[r2SCAN] O-vacancy defect near the interface of an amorphous SiO2 film on amorphous InGaZnO4, 0.7 Å into the amorphous InGaZnO4 from interface 2 (remark: one site in one model; one charge is only metastable; the same calculation in HSE06 missed its lab check): transition level above valence band of amorphous InGaZnO4 (0/-1) = 3.48 eV